Computed values

CaYPdGa (F4̄3m) | DFT-r2SCAN | L* (CIELAB colour) 63 | a* value -2 | CIELAB b* -8 | CIELAB chroma C* 8
Ta2C (Pnnm) | DFT-r2SCAN | L* (CIELAB colour) 75 | a* value 2 | CIELAB b* 1 | CIELAB chroma C* 2